Calculated properties

one Ga atom on a free-standing pristine PtS2 monolayer with the octahedral 1T structure, where it lands by r2SCAN+rVV10 (remark: this method missed its lab check) → distance from the sheet's mid-plane 3.08 Å